Calculated properties

1. K₂Ra₂V₃F₁₂ [I4/mmm]: r2SCAN+rVV10 magnetic moment per atom 0.00 μ_B/atom
2. Ti4MoSiB2 [I4/mcm]: r2SCAN meta-GGA magnetic moment per atom 0.00 μ_B/atom
3. Ba₂ScGaS₅ [Ima2]: r2SCAN meta-GGA magnetic moment per atom 0.00 μ_B/atom
4. LaCuSnS₃ [Cmcm]: DFT (PBEsol) magnetic moment per atom 0.00 μ_B/atom
5. TmCrTeO6 [P-31c]: r2SCAN+U (remark: 4f moments left out) magnetic moment per atom 0.00 μ_B/atom
6. TlTaSe₃ [P6₃mc]: HSE06 hybrid DFT magnetic moment per atom 0.00 μ_B/atom
7. CsAuC2 [P4/mmm]: r2SCAN+rVV10 magnetic moment per atom 0.00 μ_B/atom
8. PdSeS [P-1]: vdW-DF3-opt2 magnetic moment per atom 0.00 μ_B/atom
9. La₃Re₂O₁₀ [C2/m]: r2SCAN meta-GGA magnetic moment per atom 0.00 μ_B/atom
10. ordered Cs₀.₂₅K₀.₂₅Li₀.₅Cl [I-4]: r2SCAN+rVV10 magnetic moment per atom 0.00 μ_B/atom
11. ZnCrS₂ [Pm]: r2SCAN meta-GGA (remark: the magnetic order is undecided) magnetic moment per atom 1.00 μ_B/atom
12. Al₂Ge₂O₅(OH)₄ [P1]: r2SCAN+rVV10 magnetic moment per atom 0.00 μ_B/atom